First-principles data

* Gd2ZrO5 in P21/c: HSE06 calculated band gap 5.48 eV
* CaLaAlO₄ in I4mm: HSE06 calculated band gap 4.47 eV
* LaTh₄N₅ in I4/m: r2SCAN+rVV10 calculated band gap 0.00 eV
* Sb₂Te₂S in R3̄m: HSE06 calculated band gap 0.46 eV
* ZnB₂C₈N₈ in P3̄m1: HSE06 calculated band gap 7.33 eV
* KNaO in P4/nmm: DD-r2SCANH calculated band gap 5.79 eV
* tetragonal LaOCl in P4/nmm: HSE06 calculated band gap 5.76 eV
* Zr₁₆GaSi₇ in I422: r2SCAN calculated band gap 0.00 eV
* Li₂BrCl in P4/mmm: HSE06 calculated band gap 6.84 eV
* Th2GeI2 in R-3m: rVV10 calculated band gap 0.00 eV
* AgAsS2 in R-3: G0W0 with spin-orbit coupling calculated band gap 2.17 eV; vs experiment: AgAsS2 (phase not stated): band gap 2.08 eV (295 K, indirect, polarization perpendicular to crystal axis, indirect absorption edge)
* MgMnB₂O₅ in P1̄: HSE06 calculated band gap 5.06 eV